Formula	System	Functional	Remark	Calculated energy gap (counting any defect levels) [eV]
monoclinic (P21/c) Hf0.5Zr0.5O2 with Sc on 9.38% of the cation sites and V on 9.38% of the cation sites	stress-free, one quasi-random Hf13Zr13Sc3V3O64 cell	DFT (LDA)	not checked against measurements	1.65